Simulation summary

Calculations on interstitial O at the interface between SiO$_{2}$ and Si$_{0.75}$Ge$_{0.25}$(001) strained to the Si lattice (0.1 Å into the Si0.75Ge0.25 from interface 1, bonded to 2 Si at charge 0, bonded to 2 Si at charge -2) with HISS (remark: one site in one model; a metastable level in HSE06; its rebonding leaves an atom further out short of a bond; the same calculation in HSE06 missed its lab check) yield a (-1/-2) charge transition level above the VBM of Si$_{0.75}$Ge$_{0.25}$ of 1.14 eV.
Calculations on an O vacancy with added N near the interface of HfO2/SiO2 on Si0.75Ge0.25(001) strained to Si (0.1 Å into the amorphous SiO2 from interface 1, the upper (001) face of Si0.75Ge0.25 against SiO2) with DFT-HSE06 (remark: one site in one model; this method missed its lab check) yield a (0/-1) charge transition level above the VBM of Si$_{0.75}$Ge$_{0.25}$ of 0.17 eV.